{"formula": "InSbTe2Se", "case": "sheet", "xc": "MACE-MPA-0 (machine-learned potential)", "energy of mixing from InSbTe3 and InSbSe3 as such sheets [meV/atom]": 21.18}
{"formula": "In₂Sb₂TeSe₅", "case": "sheet", "xc": "DFT (PBE)", "energy of mixing from InSbTe3 and InSbSe3 as such sheets [meV/atom]": 23.36}